Simulation summary

| Formula | Symmetry | Theory | Result | observed |
|---|---|---|---|---|
| tetragonal Cu2AlBSe4 | #82 | an optimally tuned hybrid with spin-orbit coupling | calculated energy band gap 2.80 eV | - |
| monoclinic Ca7PbHf12O32 | #8 | HSE06 | calculated band gap in the presence of spin-orbit coupling 4.80 eV | - |
| IrCu3 | Pm-3m | r2SCAN | weighted surface energy γ̄ (Wulff shape) 1.967 J m-2; fractional area of the dominant set of symmetry-equivalent faces on the Wulff polyhedron 59 %; flatness of the Wulff construction 1; elongation of the equilibrium morphology 1; particle sphericity from the Wulff construction 0.94; energy of formation for a particle 5 nanometres in size 0.300 eV/atom | - |
| orthorhombic rubidium superoxide (RbO2) | #71 | r2SCAN | enthalpy of formation -0.94 eV/atom | RbO2 (I4/mmm): formation enthalpy -289 kJ/mol (298 K) |